Q: What does r2SCAN meta-GGA give for Zr$_3$NiRh$_2$Ga$_3$ (#189)?
A: The bulk resistivity times mean free path along the axis where the product is largest is 54.8 ×10⁻¹⁶ Ω m².